DFT results

PET-MAD-S 1.6 (machine-learned potential) gives a (010)-oriented TiAl₂ surface (No. 59) (d_slab = 9.4 Å) a γ_surf of 1.66 J/m².

PET-OMAD-S (machine-learned potential) predicts that a (100)-oriented Ta₈W surface (No. 139) (d_slab = 14.7 Å) has a γ_surf of 2.70 J/m².

PBEsol gives a (110)-oriented half-Heusler TiIrAs surface (d_slab = 10.4 Å) a γ_surf of 1.97 J/m².

HSE06 gives a (010)-oriented Cu₂HgIn₂S₅ surface (No. 8) (d_slab = 5.9 Å) (remark: doubtful: it includes the strain energy of another functional's geometry) a γ_surf of 0.51 J/m².

HSEsol gives a (001)-oriented IrGe₄ surface (No. 68) (d_slab = 8.5 Å) (remark: doubtful: it includes the strain energy of another functional's geometry) a γ_surf of 1.39 J/m².

HISS predicts that a (001)-oriented CaGa₂Al surface (No. 62) (d_slab = 5.6 Å) (remark: doubtful: it includes the strain energy of another functional's geometry) has a γ_surf of 0.92 J/m².

PBEsol predicts that a (100)-oriented MoIr₈ surface (No. 139) (d_slab = 12.2 Å) has a γ_surf of 3.44 J/m².

PET-OMat-S (machine-learned potential) predicts that a (110)-oriented Zr₃Fe surface (No. 123) (d_slab = 9.0 Å) has a γ_surf of 1.37 J/m².